Calculated properties

At the r2SCAN+rVV10 level, CsZnSb (#194) shows a formation energy of -0.50 eV/atom.
At the r2SCAN level, SrSc2O2 (C2/m) shows a density of 3.26 g/cm³, an energy above competing phases of 155 meV/atom, a cohesive energy of 5.52 eV/atom and a states at Fermi level of 0.27 per eV per atom.
At the r2SCAN+D4 level, Bi2GeSe4 (R-3m) shows a formation energy of -0.35 eV/atom.
According to r2SCAN, CrNi2Ga2 (#164) has a volume of 13.8 Å³/atom.
At the r2SCAN+U level, Mg3MnO4 (#221) shows a bulk modulus of 161 GPa.
According to OFR2, TiNi6Si (P4/mmm) has a computed band gap of 0.00 eV.
According to r2SCAN+D4, C6H4N6Se2 (P-1) has a magnetic moment of 0.00 μB/atom.
At the r2SCAN level, TaNbSi2N6 (Pm) shows a magnetic moment of 0.00 μB/atom.
According to r2SCAN+rVV10, Cr2Mo2Te5 (#2) has a formation energy of -0.28 eV/atom.
According to r2SCAN+U+rVV10, Bi2Fe2O5 (#2) has a density of 8.27 g/cm³, an energy above competing phases of 77 meV/atom and a states at Fermi level of 0.05 per eV per atom.
At the r2SCAN level, Ba3Ru2P4 (P21) shows a volume of 26.2 Å³/atom.
At the r2SCAN+rVV10 level, RbPbCl3 (Cm) shows a magnetic moment of 0.00 μB/atom.
According to r2SCAN, SrVO3 (#194) has a bulk modulus of 171 GPa.
According to r2SCAN, Mn3Si (#223) (remark: the magnetic order is undecided) has a largest atomic moment of 2.92 μB, a magnetisation of 0.00 T, a size of the spin polarisation at Fermi level of 0.00 % and a lead of parallel spins over the best other order of -180 meV per magnetic atom. Measurements on Mn3Si (DO3, Fm-3m) find an ordered moment of 1.7 μB (for Mn, B site, neutron diffraction).
According to r2SCAN, Nb3Ru5B2 (#127) has a shear modulus of 158 GPa and a Young's modulus of 402 GPa.
At the r2SCAN level, the (001) surface of KAlSi (P4/nmm) shows a work function of 1.46 eV.
At the r2SCAN level, Fe2CoSn (#63) shows a computed band gap of 0.00 eV.
According to r2SCAN+rVV10, NiSi2Se5F (P1) has a largest atomic moment of 0.61 μB, a magnetisation of 0.00 T and a size of the spin polarisation at Fermi level of 35 %.
At the r2SCAN+rVV10 level, CuPt-ordered In2SbAs (R3m) shows a formation energy of -0.25 eV/atom.
According to r2SCAN+rVV10, CuSn3As5 (P21/m) has a density of 6.59 g/cm³, an energy above competing phases of 41 meV/atom, a cohesive energy of 3.36 eV/atom and a states at Fermi level of 0.23 per eV per atom.
According to r2SCAN, Ni2Pd3 (#164) has a bulk modulus of 182 GPa.
At the r2SCAN+rVV10 level, the (010) surface of TiRhBi3 (Cmmm) shows a work function of 4.14 eV.
At the r2SCAN level, Rh5Ge3 (Pbam) shows a volume of 14.2 Å³/atom.
At the r2SCAN+rVV10 level, Be(NO3)F (#19) shows a bulk modulus of 11 GPa.